Simulation summary

Q: What does DFT (r2SCAN) give for InGaO<sub>3</sub> [P6<sub>1</sub>]?
A: The electron band mass is 0.33 m_0.

Q: What does hybrid DFT (HSE06) give for VWO<sub>4</sub> [Pmc2<sub>1</sub>]?
A: The DOS near E<sub>F</sub> (about ±0.4 eV) is 0.098 states/eV per atom, the DOS spin polarization near E<sub>F</sub> is 1.07 % and the largest single-site spin moment (m<sub>max</sub>) is 1.585 μ_B.

Q: What does PET-OMat-S (machine-learned potential) give for ZrCrAl6 [P4/mmm]?
A: The incompressibility is 103 GPa.

Q: What does r2SCAN+D3(BJ) give for CaCu<sub>3</sub>O<sub>4</sub> [Cmmm] (under uniaxial strain of -1% in the [010] direction)?
A: The calculated band gap is 0.41 eV.

Q: What does GFN1-xTB (tight binding) give for copper dibromide [C2/m] (remark: doubtful: it relaxed to a cell whose proportions differ from the given one's by over 8%)?
A: The DOS near E<sub>F</sub> (about ±0.2 eV) is 1.033 states/eV per atom and the ⟨v<sub>F</sub>⟩ is 1.921 10⁵ m/s.

Q: What does TM give for LaAu4Pb3 [P4/mmm]?
A: The formation enthalpy is -0.12 eV per atom.

Q: What does BEEF-vdW give for Mn3Fe3PtCo [P4mm] (-0.75% biaxial strain in the (001) plane) (remark: doubtful)?
A: The DOS near E<sub>F</sub> (about ±0.2 eV) is 1.265 states/eV per atom, the DOS spin polarization near E<sub>F</sub> is -9.26 % and the largest single-site spin moment (m<sub>max</sub>) is 2.176 μ_B.

Task: estimate the DFT (PBEsol) result for Ta<sub>2</sub>FeZn [P4/mmm].
Answer: mean atomic volume 14.7 Å³/atom

Q: What does DFT (PBEsol) give for CoAg<sub>2</sub>Cu<sub>2</sub> [I4/mmm] ((001)-plane biaxial strain: +1%)?
A: The mean atomic volume is 13.3 Å³/atom.

Task: estimate the DFT (r2SCAN) result for Zr<sub>2</sub>GeC MAX phase ((0001)-plane biaxial strain: +1.5%).
Answer: cell parameter a 3.392 Å, unit cell dimension c 13.55 Å, volumetric mass density 6.570 g/cc, ⟨d<sub>NN</sub>⟩ 2.469 Å, minimum first-shell coordination distance d<sub>min</sub> of C 2.329 Å and first-shell C bond distance (max.) 2.329 Å

Task: estimate the PBE0 result for RbKMgSnTe<sub>4</sub> [P4<sub>2</sub>22] (remark: doubtful: it includes the strain energy of another functional's geometry).
Answer: total-energy difference E − E(ordered I222) 82.83 meV/atom

Q: What does MS2 give for an ultrathin sheet of In<sub>2</sub>BrI?
A: The calculated band gap is 0.85 eV.